{"compound": "the gas-phase dissociation TiH3(SH)⁻ → TiH2(SH)⁻ + H", "method": "ωB97M-V//ωB97X-D3(BJ)", "remark": "not checked against measurements", "energy of dissociation at 0 K [eV]": 2.75}
{"compound": "the gas-phase dissociation SeBr2⁻ → SeBr + Br⁻", "method": "ωB97M-V//ωB97X-D3(BJ)", "remark": "not checked against measurements", "energy of dissociation at 0 K [eV]": 1.11}